r2SCAN predicts that PdAuF5 (P-1) has an electron effective mass along an axis tilted 2 degrees from [011̄] of 2.3 mₑ and an electron effective mass along an axis tilted 8 degrees from [011] of 4.0 mₑ. r²SCAN+rVV10 gives CaN2Br2 (C2/m) a V_zz at the Ca nucleus of 0.71 ×10²¹ V/m², a η of the EFG at Ca of 0.00, a Ca NQCC (absolute value) of 0.699 MHz, a highest zero-field quadrupole resonance frequency of the Ca nuclei of 0.150 MHz, a V_zz at the N nucleus of -11.5 ×10²¹ V/m² and a η of the EFG at N of 0.00.